First-principles data

r2SCAN+rVV10 predicts that the etch step (*O)3SiF + HCl(g) + H2O(g) → (*O)2SiClF + *OH + H2O(g) (HCl breaking the Si-O back bond, with H2O as the proton's relay) on α-cristobalite SiO2(101) with 4.9 single silanols per nm² (1.63 nm² cell) (remark: not checked against measurements; a proton is already shared or passed in the adsorbed state) has a co-adsorption energy of both molecules before reaction (negative if bound) of -1.41 eV.